Cr2W3 (P4/mmm); r²SCAN; density of states within about 0.2 eV of the Fermi energy 0.496 states/eV per atom
Ge2Ga2S5 (P-3m1), (0001) biaxial strain, ε_∥ = -3.6%, ε_⊥ = 0; HSE06; density of states within about 0.2 eV of the Fermi energy 0.091 states/eV per atom
Ta2VFe3 (R-3m), +4.5% biaxial strain in the (0001) plane; PBEsol; density of states within about 0.2 eV of the Fermi energy 1.358 states/eV per atom; largest on-site spin moment 0.000 μB; E_strained − E_unstrained 61.05 meV/atom; avg. in-plane stress (+ = tension) 16.20 GPa
Mo4Nb2W (R3m); r²SCAN; density of states within about 0.2 eV of the Fermi energy 0.772 states/eV per atom